First-principles data

crystal  space group  system  theory  remark  result
Ti2W2AlC3  P-6m2  Cd substituting for Al (next to 6 Al and 6 W), 12.5% Cd  hybrid DFT (HSE06)  doubtful: the cells may differ in a second way, such as a distortion that only some of them made, so their differences needn't come from the stated change  DOS within ~0.4 eV of EF 0.341 states/eV per atom
CaCr2O6  C2/m  Y substituting for Ca, 1 in 4  PBEsol+SOC  -  total magnetic moment per cell 8.999 μB; maximum spin magnetic moment on a single atom 1.227 μB; largest orbital moment magnitude on any atom 0.020 μB